First-principles data

crystal, space group, case, method, volume [Å³ per atom]
Cu2ZnGeTe4, I-4, at 6 GPa, PBEsol, 24
Zr6GeSb2, P-62m, P-62m order with 50% unlike pairs, r²SCAN, 22
YPdAl5, P4/mmm, -0.5% uniaxial strain along [100], PBEsol, 18
CoPd3, Pmmn, -, r²SCAN, 14